DFT results

fluorinated α-Al2O3(0001), with 15.3 bridging F per nm², recoil ejection of O from the surface, kick 25° from the outward normal at a random open azimuth to the O atom, which has 4 O-Al bonds to the surface and lies 2.07 Å below the highest atom, 1.37 nm² cell at 0 K, one trajectory after a recoil of 20.51 eV by r2SCAN molecular dynamics => atomic-sphere-projected spin magnetic moment of the oxygen at 67.84 fs into the trajectory 1.30 Bohr magnetons, atomic-sphere-projected spin magnetic moment of the oxygen at 85.84 fs into the trajectory 1.55 Bohr magnetons, atomic-sphere-projected spin magnetic moment of the oxygen at 103.58 fs into the trajectory 1.56 Bohr magnetons
initially adsorbate-free Al(110) slab with O added at an areal density of 1.1 nm⁻², recoil ejection of O from the surface, one trajectory with 9.075 eV imparted along the outward normal to the topmost atom, O, held to the surface by 3 O-Al bonds, 0.90 nm² surface cell at 0 K by r2SCAN molecular dynamics => atomic-sphere-projected spin magnetic moment of the oxygen at 5.24 fs into the trajectory 0.00 Bohr magnetons, atomic-sphere-projected spin magnetic moment of the oxygen at 10.98 fs into the trajectory 0.00 Bohr magnetons, atomic-sphere-projected spin magnetic moment of the oxygen at 16.57 fs into the trajectory 0.00 Bohr magnetons, atomic-sphere-projected spin magnetic moment of the oxygen at 24.68 fs into the trajectory 0.93 Bohr magnetons, atomic-sphere-projected spin magnetic moment of the oxygen at 34.31 fs into the trajectory 1.06 Bohr magnetons, atomic-sphere-projected spin magnetic moment of the oxygen at 47.81 fs into the trajectory 1.18 Bohr magnetons